First-principles data

rhombohedral Ag₂Cl₃ (R3̄c, No. 167) | r²SCAN+rVV10 | net magnetic moment 0.19 μB/atom
rhombohedral SbSiTe₃ (R3̄, No. 148) | r²SCAN+D4 | net magnetic moment 0.00 μB/atom
monoclinic Ba₂GeSi₃O₁₀ (P2₁, No. 4) | r²SCAN | net magnetic moment 0.00 μB/atom
orthorhombic Tl₉Ir₄Er₁₁ (Cmmm, No. 65) | r²SCAN (remark: 4f moments left out) | net magnetic moment 0.00 μB/atom
monoclinic IrSnCa₂O₆ (P2₁/c, No. 14) | r²SCAN | net magnetic moment 0.00 μB/atom
tetragonal BiTi₂ (I4/mmm, No. 139) | r²SCAN+rVV10 | net magnetic moment 0.30 μB/atom
cubic Ir₂CuTe₄ (Fd3̄m, No. 227) | r²SCAN | net magnetic moment 0.00 μB/atom
hexagonal Lu₂Se (P6₃/mmc, No. 194) | optB86b-vdW (remark: the magnetic order is undecided) | net magnetic moment 0.31 μB/atom